Simulation summary

| Compound | Space group | System | Method | ΔE_sub [eV] |
|---|---|---|---|---|
| ZrZn | Pm-3m, #221 | Cu_Zn, 1 in every 16 substituted | r2SCAN+D3(BJ)-ATM | 0.5 |